Calculated properties

| Compound | Method | Conduction band lineup (Al₀.₅₆₂₅Ga₀.₄₃₇₅As₀.₉₃₇₅Sb₀.₀₆₂₅ measured from Al₀.₁₂₅Ga₀.₈₇₅As) [eV] | Valence band lineup (Al₀.₁₂₅Ga₀.₈₇₅As measured from Al₀.₅₆₂₅Ga₀.₄₃₇₅As₀.₉₃₇₅Sb₀.₀₆₂₅) [eV] | Calculated energy gap of Al₀.₁₂₅Ga₀.₈₇₅As [eV] | Calculated energy gap of Al₀.₅₆₂₅Ga₀.₄₃₇₅As₀.₉₃₇₅Sb₀.₀₆₂₅ [eV] |
|---|---|---|---|---|---|
| Al0.125Ga0.875As/Al0.5625Ga0.4375As0.9375Sb0.0625 on GaAs(001) | HSE06 + spin-orbit coupling | 0.235 | 0.110 | 1.44 | 1.78 |